{"formula": "4H-silicon carbide", "case": "Ti-P pair (Ti_Si–P_C), S = 1/2 defect in 4H, Q = 0, occupying C_k and Si_k, ~Cs symmetry", "xc": "DD-PBE0 on HSE06 geometries", "remark": "not fully relaxed", "net unpaired spin on all carbon atoms combined [electrons]": 0.14, "net unpaired spin on all phosphorus atoms combined [electrons]": 0.03, "net unpaired spin on all silicon atoms combined [electrons]": 0.17, "net unpaired spin on all titanium atoms combined [electrons]": 0.67}